Computed values

When S in 2 µm of silicon, doped to 1.2e15 cm⁻³ is calculated with VASP (PBE, one k-point), the first defect level above the valence band maximum is 0.350 eV, the depth of the last defect level below the CBM is 0.451 eV and the decimal logarithm of the dark-current density J_d is -16.8 A/cm².